DFT results

When Na$_{3}$ScCr$_{2}$S$_{6}$ (C2/m, no. 12) is calculated with DFT-r2SCAN, the electron density-of-states effective mass is 13 m_e, the effective conduction band density of states (300 K) is 1.2e+21 cm^-3, the splitting between the lowest CB and the next like-spin CB is 0.01 eV, the hole effective mass is 6.9 m_e, the effective hole mass for density of states calculations is 10 m_e and the valence-band effective DOS at 300 K is 7.9e+20 cm^-3.
When NbV$_{2}$W (Fm-3m, no. 225) is calculated with DFT-r2SCAN, the unscreened intraband plasma energy is 7.85 eV, the lowest plasmon excitation energy is 11.08 eV, the solar absorptivity of the opaque material is 35 %, the light transmittance τ$_{v}$ of a 10 nm layer is 16 % and the avg. Im ε$_{inter}$ for λ from 800 to 2500 nm is 16.
When Ag$_{2}$Te (P2$_{1}$2$_{1}$2$_{1}$, no. 19) is calculated with DFT-r2SCAN, the DOS at the Fermi level is 0.013 per eV per atom.
We ran DFT-r2SCAN on Mn$_{2}$Pd$_{9}$Te (P4/mmm, no. 123) and found that its 5p orbital population per Te atom (occupied states) is 3.8 and its occupied Te 5p band center relative to the Fermi level is -5.39 eV.